Simulation summary

CaO3 (001) [P-42_1m] by r2SCAN+rVV10 -> surface energy γ 1.0 J/m2
Ca2SrN2 (011) [Ibca] by r2SCAN+U -> surface energy γ 0.9 J/m2
AlSr3LiSb2Se2 (113) [P2/m] by r2SCAN+rVV10 -> surface energy γ 0.6 J/m2
Nb3Cs2Se6 (0001) [P6_3/mcm] by DFT-r2SCAN -> surface energy γ 0.2 J/m2
Sb4Se3S3 (103) [P2_1/m] by r2SCAN+rVV10 -> surface energy γ 0.3 J/m2
Os2Re3Ta4Lu (01-15) [R-3m] by DFT-r2SCAN -> surface energy γ 3.0 J/m2
KNbTe2 [Cm], (11-1) surface by r2SCAN+rVV10 -> surface energy γ 0.4 J/m2
Bi2NiLa5 (101) [Pnma] by DFT-r2SCAN -> surface energy γ 0.8 J/m2
CuRuO2 [R-3m], (10-11) surface by DFT (LDA) -> surface energy γ 1.2 J/m2
tungsten trioxide (102) [P2_1/c] by DFT-r2SCAN -> surface energy γ 0.5 J/m2
AlTbCaTe4 (101) [Pnma] by r2SCAN+rVV10 -> surface energy γ 0.5 J/m2
Ge4TeSe3 (10-14) [R3m] by DFT-r2SCAN -> surface energy γ 0.2 J/m2
Al9InMg5Te20 (212) [P1] by r2SCAN+rVV10 -> surface energy γ 0.5 J/m2
Mo3Ta2Mg2N8 (011) [Cmcm] by DFT-r2SCAN -> surface energy γ 2.3 J/m2
Y7As3Se6 (001) [C2/m] by r2SCAN+rVV10 -> surface energy γ 0.8 J/m2
Al2ZnGeN4 (120) [Pmn2_1] by DFT-r2SCAN -> surface energy γ 2.1 J/m2
ZrCaN2 (10-14) [R-3m] by DFT-r2SCAN -> surface energy γ 1.1 J/m2
tetragonal scheelite bismuth vanadate (114) by DFT-r2SCAN (remark: perhaps lowered by a distortion) -> surface energy γ 0.5 J/m2
AlZr2Sc (001) [I4/mmm] by DFT-r2SCAN -> surface energy γ 1.5 J/m2
inverse spinel cadmium indium sulfide (101) [Imma] by DFT-r2SCAN (remark: may be polar) -> surface energy γ 0.7 J/m2
MnTe [P4/nmm], (001) surface by r2SCAN+rVV10 -> surface energy γ 0.1 J/m2
ScNi3 [R-3m], (01-15) surface by DFT-r2SCAN -> surface energy γ 2.2 J/m2
AgPd6Ca (113) [P4/mmm] by DFT-r2SCAN -> surface energy γ 1.3 J/m2
YNbRu2 [Fm-3m], (331) surface by DFT-r2SCAN -> surface energy γ 2.1 J/m2